With r2SCAN, we obtain for the (001) surface of IrPTe in Pbca (6.1 Å film) an electron affinity χ of 4.24 eV.
With r²SCAN+D4, we obtain for the monoclinic Cd2Zn3SSe4 (100) surface in #5 (9.1 Å thin film) an electron affinity χ of 4.25 eV.
With HSE06+D3, we obtain for an atomically thin sheet of rhombohedral PtSSe in #166 (4-layer slab) an electron affinity χ of 4.96 eV.
With PBEsol, we obtain for the orthorhombic barium magnesium fluoride (010) surface in #63 (21.6 Å thin film) an electron affinity χ of 1.66 eV.
Calculations on the (11-20) surface of Sn2Ge3SeTe4 in R3m (6.5 Å film) with PBEsol (remark: doubtful: the cell's symmetry or starting geometry may have kept it from a lower structure) yield an electron affinity χ of 4.28 eV.
With MS0, we obtain for a sheet of TeAsCl in P3m1 (2 layers) (remark: doubtful) an electron affinity χ of 3.59 eV.
Calculations on the (110) surface of CsVCl6 in F-43m (17.7 Å film) with r2SCAN yield an electron affinity χ of 6.35 eV.
Calculations on the monoclinic Tl5BiSe4 (100) surface in #12 (8.4 Å thin film) with TASK yield an electron affinity χ of 2.38 eV.